We ran MACE-MPA-0 (machine-learned potential) on VZrCrRu (P4mm) and found that its G_Hill is 62.74 GPa, its VRH-averaged elastic modulus E is 168.4 GPa, its single-crystal elastic constant C11 is 305.0 GPa, its single-crystal elastic constant C12 is 98.92 GPa, its single-crystal elastic constant C13 is 125.6 GPa and its single-crystal elastic constant C33 is 295.2 GPa.
When orthorhombic ordered Mg0.8Zn0.2O (Immm) (ε_biax = -2% in the (010) plane) is calculated with LDA, the calculated energy band gap is 3.57 eV.
We ran PBEsol on TaSnSe2 (P-6m2) and found that its compression modulus is 68 GPa.
We ran HSE06 on tetragonal Hf-Au compound HfAu2 (I4/mmm) and found that its DOS within ~0.2 eV of EF is 0.355 states/eV per atom and its mean Fermi velocity ⟨vF⟩ is 3.268 10⁵ m/s.
We ran PBEsol on tetragonal AlBN2 (P-4m2) (+0.75% [100]/[001] shear strain) and found that its strain energy per atom is 0.298 meV per atom and its shearing stress is 1.591 GPa.
We ran r2SCAN on monoclinic Br2ClHK4 (P2/m) (ε_biax = +1.5% in the (001) plane) and found that its lowest zone-center optical phonon frequency (negative if imaginary) is 46.80 cm⁻¹, its relative permittivity εr (electronic contribution, averaged over directions) is 2.417 and its long-wavelength index of refraction (isotropic average) is 1.555.
We ran HSE06 on Pb3SnO6 (R-3) (at 6 GPa) and found that its volume per atom is 13.7 Å³ per atom.
We ran PBEsol on trigonal ordered InP0.5Sb0.5 (P3m1) and found that its single-crystal elastic constant C44 is 19.67 GPa, its Poisson's ratio (Hill) is 0.296, its calculated Vickers hardness (empirical relation) is 3.665 GPa, its aggregate compressional wave velocity VP is 3.969 km/s, its shear sound speed (polycrystalline) is 2.135 km/s and its θD^el is 228.9 K.
When Ga3AlN3P (R3m) is calculated with r2SCAN, the calculated minimum direct energy gap is 0.439 eV.
When trigonal calcium zinc telluride (CaZn5Te6) (P3m1) is calculated with PBEsol, the electron band mass is 0.10 mₑ.
We ran r²SCAN+rVV10 on cubic lead aluminum tantalum oxide (Pb2AlTaO6) (Fm-3m) and found that its enthalpy of formation is -2.50 eV per atom.
When orthorhombic ordered Cd0.25Zn0.75Te0.5Se0.5 (Amm2) is calculated with MACE-MPA-0 (machine-learned potential), the G_Hill is 19.42 GPa, the VRH-averaged elastic modulus E is 51.12 GPa, the maximum phonon frequency at Γ (simulation cell) is 178.1 cm⁻¹, the Poisson's ratio (Hill) is 0.316, the aggregate compressional wave velocity VP is 3.694 km/s and the shear sound speed (polycrystalline) is 1.915 km/s.